DFT results

At the GGA-PBE level, hexagonal ordered Zr0.5Hf0.5N (space group P-6m2) shows an average DOS within approximately ±0.2 eV of the Fermi level of 0.269 states/eV per atom, a Hill shear modulus of 150.9 GPa, a Hill-averaged Young's modulus of 378.0 GPa, a C11 of 495.8 GPa, a C12 of 144.6 GPa and a C13 of 121.1 GPa.